DFT results

Ir₂PdCuB₂ (space group Cc, #9) was studied in GGA-PBE, where its volume equals 12.3 Å³/atom.